Calculated properties

## Al<sub>2</sub>PAs in P3m1
PBEsol results
calculated smallest direct gap: 1.869 eV

## HfNb<sub>4</sub>C<sub>5</sub> in R-3m, (0001) in-plane biaxial strain of +1.2%
PBE results
volume: 11.7 Å³/atom

## HfZr3O8 in C222, +3% biaxial strain in the (100) plane, other dimensions held
LDA results
energy relative to the unstrained cell: 28.91 meV/atom
mean in-plane stress, positive in tension: 10.94 GPa

## ilmenite-type MgSnO<sub>3</sub> in R-3
GW (G0W0 from PBE) results
calculated band gap: 4.26 eV
expt.: MgSnO3 (phase not stated): optical gap = 3.38 eV (film, direct allowed, spray-deposited from 1:1 Mg:Sn solution, annealed at 500 C, Tauc plot)

## HfZrTi<sub>2</sub>O<sub>8</sub> in P422, -1.5% [110] uniaxial strain
r2SCAN results
mean transverse strain: 0.535 %

## Au<sub>2</sub>Cu<sub>3</sub>NiSn<sub>2</sub> in Pm
PBE results
lowest optical phonon at the zone centre (negative if imaginary): 37.27 cm⁻¹

## NaRb3H4 in C2
PBEsol results
calculated band gap: 2.68 eV

## Cs2TiBrI5 in I4mm
PET-OMAD-S (machine-learned potential) results
elastic constant C44: 8.29 GPa
Poisson's ratio (Hill average): 0.273
longitudinal speed of sound in a polycrystal: 2.093 km/s
transverse speed of sound in a polycrystal: 1.170 km/s
elastic Debye temperature: 114.1 K

## CdNi<sub>2</sub>Br<sub>6</sub>, atomically thin sheet, uniaxial ΔL/L<sub>0</sub> = -1% along the in-plane direction orthogonal to a shortest lattice vector
PBEsol results
transverse strain in the plane: 0.273 %

## CoNi<sub>7</sub>Si<sub>3</sub>Ge in Pm, +2.4% [001] uniaxial strain
PBEsol results
volume: 10.9 Å³/atom

## PrCrO<sub>3</sub> in Pm-3m
PBEsol results
energy of formation: -2.74 eV/atom

## HfZrGe2O8 in I-4m2
PBE results
energy of formation: -2.51 eV/atom

## Pt3TeSSe4, two-dimensional (2D) nanosheet, +1.6% uniaxial strain along a shortest lattice vector, other dimensions held
PBE results
remark: doubtful
ionization energy: 5.82 eV

## GeSi2 in I-4m2, -1% uniaxial strain along [001]
GFN1-xTB (tight binding) results
remark: without LO-TO splitting
top optical phonon: 436 cm-1

## Zr<sub>3</sub>GeO<sub>8</sub> in Pmmm, +3% axial strain along [010] at fixed cross-section
HSE06@PBE results
calculated band gap: 2.86 eV

## Ba<sub>2</sub>LaNbO<sub>6</sub> in C2/m, (001) in-plane biaxial strain of -1.2%
HSE06@PBE results
calculated band gap: 4.99 eV